DFT results

With r2SCAN+rVV10, we obtain for PuCl₄ in I4₁/amd a D_calc of 5.02 g/cm^3, a formation energy ΔE_cp relative to the most competing phases of 36 meV/atom and a cohesive energy per atom of 3.91 eV per atom.
Calculations on LiYGe in P6̄2m with r2SCAN yield a D_calc of 4.56 g/cm^3, a formation energy ΔE_cp relative to the most competing phases of -88 meV/atom, a cohesive energy per atom of 4.01 eV per atom and a Fermi-level density of states of 0.04 per eV per atom.
With r2SCAN+rVV10, we obtain for MgAsSe₂I in C2/m a D_calc of 4.87 g/cm^3, a formation energy ΔE_cp relative to the most competing phases of 23 meV/atom and a cohesive energy per atom of 3.05 eV per atom.
Calculations on lautite (CuAsS) with r2SCAN yield a D_calc of 4.90 g/cm^3, a formation energy ΔE_cp relative to the most competing phases of -24 meV/atom and a cohesive energy per atom of 3.48 eV per atom. Measurements on CuAsS (lautite, Pna21) find a density of 4.9 g/cm³ (measured).
Calculations on NiAs-type TiTe with r2SCAN yield a D_calc of 6.82 g/cm^3, a formation energy ΔE_cp relative to the most competing phases of 132 meV/atom, a cohesive energy per atom of 4.16 eV per atom and a Fermi-level density of states of 0.75 per eV per atom.
Calculations on TlPb2Se2Cl in I4/mmm with r2SCAN yield a D_calc of 7.28 g/cm^3, a formation energy ΔE_cp relative to the most competing phases of 18 meV/atom and a cohesive energy per atom of 3.17 eV per atom.
Calculations on MoC in I41md with r2SCAN yield a D_calc of 8.67 g/cm^3, a formation energy ΔE_cp relative to the most competing phases of 22 meV/atom, a cohesive energy per atom of 6.76 eV per atom and a Fermi-level density of states of 0.14 per eV per atom. Experiment gives MoC (phase not stated) a density of 9159 kg/m³.
Calculations on Ca₂SBr₂ in P3̄m1 with r2SCAN+rVV10 yield a D_calc of 3.21 g/cm^3, a formation energy ΔE_cp relative to the most competing phases of 9 meV/atom and a cohesive energy per atom of 4.46 eV per atom.
Calculations on β-TeI in C2/m with optB86b-vdW yield a D_calc of 5.53 g/cm^3 and a formation energy ΔE_cp relative to the most competing phases of -5 meV/atom. In experiments on it, the density is 5.56 g/cm³ (β, single crystal, X-ray density, X-ray diffraction).
With r2SCAN, we obtain for Na₂ThTi₃O₉ in Pnma a D_calc of 5.52 g/cm^3, a formation energy ΔE_cp relative to the most competing phases of 9 meV/atom and a cohesive energy per atom of 6.43 eV per atom.
With r2SCAN, we obtain for tetragonal LiYO2 in I41/amd a D_calc of 4.16 g/cm^3, a formation energy ΔE_cp relative to the most competing phases of 32 meV/atom and a cohesive energy per atom of 5.99 eV per atom. As measured, LiYO2 (phase not stated) has a density of 4.12 g/cm³.
Calculations on NbSBr in R3m with r2SCAN+D4 yield a D_calc of 5.40 g/cm^3 and a formation energy ΔE_cp relative to the most competing phases of 101 meV/atom.
Calculations on CaGeAsBr3 in P3m1 with r2SCAN+rVV10 yield a D_calc of 4.01 g/cm^3, a formation energy ΔE_cp relative to the most competing phases of 53 meV/atom and a cohesive energy per atom of 3.55 eV per atom.
Calculations on VCrH₄ in P4/mmm with r2SCAN yield a D_calc of 4.60 g/cm^3, a formation energy ΔE_cp relative to the most competing phases of -18 meV/atom, a cohesive energy per atom of 3.08 eV per atom and a Fermi-level density of states of 0.23 per eV per atom.
With PBEsol, we obtain for ZnCl₂ in P3₁21 a D_calc of 2.95 g/cm^3. As measured, ZnCl2 (phase not stated) has a density of 2.907 g/cm³ (298 K).
With r2SCAN, we obtain for Hf4Sn3B4 in R3m a D_calc of 10.73 g/cm^3, a formation energy ΔE_cp relative to the most competing phases of 47 meV/atom, a cohesive energy per atom of 6.14 eV per atom and a Fermi-level density of states of 0.16 per eV per atom.